DFT results

the reaction BH3* → BH2* + H* on Ru(0001) precovered with 2.5 acac per nm², 1.59 nm² cell, acac: acetylacetonate by RPBE//rev-vdW-DF2 (remark: any barrier to entering the layer is left out) → energy of the activated complex relative to the reactant in the gas phase -1.95 eV